Calculated properties

Task: estimate the r²SCAN with HSE06 band edges result for Co on Sn's site in rutile SnO2 (P42/mnm) (in the growth that favours it most, with chemical potentials relative to the elements of -1.77 eV for Co and -3.41 eV for Sn) (remark: a lower state may be missing; not checked against measurements).
Answer: formation energy (charge +3, Fermi level at VBM) 1.52 eV

Q: What does ωB97M-V//ωB97X-D3(BJ) give for the gas-phase dissociation Hf(vinyl)(OMe)3⁻ → Hf(vinyl)(OMe)2 + OCH3⁻ (remark: not checked against measurements; the ion is at best metastable)?
A: The energy of dissociation at 0 K is 3.18 eV.

Q: What does r²SCAN+rVV10 with HSE06 band edges give for Y at the B position in hexagonal BN (dopant-favourable growth limit, (Δμ_Y, Δμ_B) = (-1.69, -0.42) eV with respect to the elements) (remark: not converged with the cell's size; not checked against measurements)?
A: The formation energy (charge 0, Fermi level at VBM) is 4.57 eV, the formation energy (charge -1, Fermi level at VBM) is 9.60 eV, the formation energy (charge -2, Fermi level at VBM) is 15.52 eV and the formation energy with the Fermi level at midgap is 4.57 eV.

Task: estimate the PBEsol result for AlN (wurtzite), Y content 16.7% of cation sites ((0001) layer, 0% biaxial strain, one quasi-random Al40Y8N48 structure, lowest polarization-inversion path found with no constraint on the path, 48 formula units) (remark: not checked against measurements).
Answer: energy barrier to polarisation reversal, ΔE_b 61.3 meV per formula unit

Task: estimate the HSE06-D3(BJ)//r²SCAN+rVV10 result for the reaction H* + H* → H2(g) (recombinative desorption) at neighbouring atoms of two dimers in one row (Si-H and Ge-H) on (001)-(2×1) surface of Si, clean away from the reaction site (surface supercell of 2.36 nm²) (remark: not checked against measurements; the reference surface relaxed to a lower form).
Answer: reaction energy to the separated products 1.43 eV, reaction energy to the adsorbed products, before desorption 1.33 eV and product desorption energy 0.10 eV

Q: What does LDA on r²SCAN+rVV10 geometries give for a substrate-free Hf0.5Zr0.5O2 film 5 cation layers thick, cut parallel to the (111) plane of the monoclinic P21/c crystal (Hf/Zr alternating plane by plane, after adsorption of 1 HCl per side per 49 Å² cell) (remark: not checked against measurements; sensitive to the arrangement of H)?
A: The magnitude of the vacuum-level step across the film is 0.02 eV.

Q: What does RPBE on r²SCAN+rVV10 geometries give for one Re atom on a free-standing 1H-WS2 monolayer with a top-bottom S vacancy pair at the closest possible separation (remark: not checked against measurements; assumes that the spin changes freely; leaving the opening costs more)?
A: The penetration barrier through the sheet from the landing site is 3.12 eV.

Task: estimate the r²SCAN+rVV10 result for a free-standing cubic (P-43m) HfO2(111) slab with 5 cation layers (clean surface, symmetry-constrained) (remark: not checked against measurements; keeps its phase only while its symmetry is held).
Answer: effective coordination number in cation layer 1, counted from the surface with the higher vacuum level 6.5, effective coordination number in cation layer 2, counted from the surface with the higher vacuum level 7.4, effective coordination number in cation layer 3, counted from the surface with the higher vacuum level 7.3, effective coordination number in cation layer 4, counted from the surface with the higher vacuum level 7.4 and effective coordination number in cation layer 5, counted from the surface with the higher vacuum level 6.6

Q: What does RPBE on r²SCAN geometries give for Ru impurity in Nb (Im-3m, cubic) (remark: the same calculation in r2SCAN missed its lab check on differences between solutes)?
A: The equilibrium vacancy-mechanism diffusion activation energy Q, measured from its lowest-energy site is 4.00 eV.

Task: estimate the HSE06 result for a defect pair of substitutional Al and the Co interstitial in diamond cubic Si (charge 0, spin 1, about C3v symmetry, nucleus: Si with 4 Si at 2.36 to 2.39 Å and 1 Co at 2.77 Å, 2.77 Å from the atom with the most spin, mean of 3 alike) (remark: the isotropic part lacks core polarization).
Answer: smallest-magnitude principal value of the ²⁹Si hyperfine tensor -8.66 MHz, intermediate-magnitude principal value of the ²⁹Si hyperfine tensor -9.70 MHz and ²⁹Si principal hyperfine coupling constant of largest magnitude -11.2 MHz

Q: What does ωB97M-V/SMD//B3LYP-D4 give for the first intermediate in the aqueous cleavage of the Si-N bond of Si(NHSiH3)2(NH2)-NH2 (a cluster model of silicon nitride) by acid hydrolysis with H3O⁺ (3 further explicit waters, etchant at 1 mol/L, associative path; at this point: adduct)?
A: The Si-N Wiberg bond order (bond to the leaving group) is 0.79, the q_IAO(central Si) is 1.72 e, the q_IAO(leaving N) is -1.00 e and the bond order (Wiberg) of the new Si–O linkage is 0.39.

Q: What does ωB97M-V//ωB97X-D3(BJ) give for ion-pair production in the gas phase (e + MoF6 → MoF5⁺ + F⁻ + e) (remark: not checked against measurements)?
A: The thermochemical threshold E_th(0 K) is 10.44 eV.

Task: estimate the CCSD(T) with measured sublimation enthalpies result for the reaction Rh(acac)(cod)(g) + 1/18 (CH3)3CNH2(g) → Rh(s) + 25/18 CH3CCH(g) + CH2CO(g) + 3 C2H4(g) + 1/18 HCN(g) + CO(g) (acac: acetylacetonate, cod: 1,5-cyclooctadiene).
Answer: 298 K reaction enthalpy 5.64 eV

Task: estimate the rev-vdW-DF2 result for the reaction C2H2* → 2 CH* on Mo/N-terminated β-Mo2N(001).
Answer: transition-state C–C bond length for the bond being broken 1.88 Å, modulus of the imaginary harmonic frequency of the transition structure on a rigid slab 372 1/cm, net Bader charge on the adsorbate in the activated complex -1.16 e and ΔZPE‡ (forward) -0.04 eV

Q: What does ωB97M-V//ωB97X-D3(BJ) give for the gas-phase fragmentation of FeF(CO)3⁺ to F⁺ and neutral Fe(CO)3 (remark: not checked against measurements; far from the other functionals)?
A: The energy of dissociation at 0 K is 14.73 eV.

Q: What does rev-vdW-DF2 give for an ordered monolayer of the carboxylic acid C13H10O2 (R-COOH → RCOO* + H*, R = biphenyl-4-yl, H* on a surface anion) on clean α-Al2O3(0001) surface (grafting density 3.41 molecules/nm², 2 per simulation cell)?
A: The mean molecule–substrate bond count is 1.5 per molecule and the mean d(O_mol–Al_surf) is 1.84 Å.

Task: estimate the transition-state theory on r²SCAN+rVV10 result for MoCl5 adsorbed on a full inhibitor layer of butyl(dimethylamino)dimethylsilane (bound by SiMe2(nBu)(NMe2) → SiC8H20N* + ½ H2; 2.0 per nm²) on pristine W(110) (supercell area of 1.48 nm²) (remark: not checked against measurements; the inhibitors move aside, over an unknown barrier; with estimated vibrations).
Answer: E_a(molecular desorption, 400 °C) in the Arrhenius rate law 5.76 eV, log10 of the frequency factor for molecular desorption in s⁻¹ at 400 °C 18.7, log10(k_des/s⁻¹) for molecular desorption at 250 °C -36.9, log10(k_des/s⁻¹) for molecular desorption at 400 °C -24.5 and log10(k_des/s⁻¹) for molecular desorption at 550 °C -16.6

Q: What does r²SCAN+rVV10 give for a parallel bilayer of HfS2 on H-MoTe2 with its upper layer shifted 5/12 of the cell's long diagonal from AbA AbC stacking (sites lettered from the bottom, anions in capitals, strained to a common lattice, AbA BcA is at 1/3) (remark: not checked against measurements; rough, as the gap is nearly or fully closed)?
A: The energy with respect to AbA BcA stacking is 11.50 meV per unit cell, the spacing of the atomic planes bounding the van der Waals gap is 3.340 Å and the change in electrostatic potential from the bottom vacuum to the top vacuum is -119.8 mV.

Task: estimate the ωB97X-D3(BJ) result for gaseous RhCl(CO)3⁺ (doublet, cation of: tricarbonylchlororhodium).
Answer: distance between Rh and Cl 2.261 Å, distance from the Rh centre to the nearest ligand C atom 2.000 Å, longest Rh–C distance from the central atom to a ligand 2.011 Å, smallest C–Rh–C bond angle 95 deg, largest C–Rh–C bond angle 170 deg and minimum bond angle θ(C–Rh–Cl) 85 deg

Q: What does r²SCAN-D4/SMD//B3LYP-D4 give for the aqueous cleavage of the Si-O bond of Si(OH)3-OB(OH)3⁻ (a cluster model of borosilicate glass) by acid hydrolysis with H3O⁺ (microsolvated by 3 extra waters, 1 mol/L etchant, associative route) (remark: this method missed its lab check; the change with temperature is unreliable)?
A: The log₁₀(k_TST/s⁻¹) per bond (80 °C, [etchant] = 1 M) is 3.7 and the log₁₀(k_TST/s⁻¹) per bond (160 °C, [etchant] = 1 M) is 5.1.

Q: What does harmonic transition-state theory on r²SCAN+rVV10//rev-vdW-DF2 give for the reaction TiCpNCl2* → TiNCl2* + (Cp)* on N/Ti-terminated TiN(100) (remark: the same calculation in rev-vdW-DF2 missed its lab check on barriers)?
A: The log10 of the forward rate constant in s⁻¹ at 200 °C is -7.2, the log10 of the forward rate constant in s⁻¹ at 300 °C is -3.7, the log10 of the forward rate constant in s⁻¹ at 400 °C is -1.3 and the 300 °C reverse rate constant per site at unit coverages, log10(k/s⁻¹) is -5.5.

Q: What does DD-PBE0 on HSE06 geometries give for a defect pair of C at the O position and Sn at the Si position in α-quartz SiO2 (P3221, trigonal) (q = +1, S = 1/2, approximately C1 symmetry) (remark: this charge is never the stable one)?
A: The net spin magnetization summed over all C sites is 0.75 electrons, the net spin magnetization summed over all O sites is 0.20 electrons, the net spin magnetization summed over all Si sites is 0.04 electrons and the net spin magnetization summed over all Sn sites is 0.02 electrons.

Q: What does B2GP-PLYP-D3(BJ)//ωB97X-D3(BJ) give for gaseous SiCl2(OiPr) (name: dichloro(isopropoxo)silicon) (remark: not checked against measurements)?
A: The vertical IP is 8.37 eV, the adiabatic IP is 7.00 eV, the VEA is 1.25 eV, the adiabatic electron affinity is 2.50 eV and the vertical detachment energy of the anion is 3.45 eV.

Task: estimate the optB88-vdW//r²SCAN+rVV10 result for the reaction HfCp(NMe2)3 → C11H22HfN3* + H* (by C-H scission; HfCp(NMe2)3 = (cyclopentadienyl)tris(dimethylamido)hafnium) at a full inhibitor layer of hexanethiol (bound by HexSH → C6H13S* + ½ H2; 6.1 per nm²), less one molecule per cell, on pristine Cu(111) (supercell area of 1.48 nm²) (remark: not checked against measurements; a lower path may exist; a surface atom is drawn up, over an unknown barrier; from a constrained structure, not a true saddle).
Answer: transition-state energy referenced to the reactants at infinite separation 2.73 eV, barrier height measured from the adsorbed state 3.56 eV and transition-state destabilization by the inhibitor (positive if raised), inhibited minus uninhibited surface at their respective best sites 3.26 eV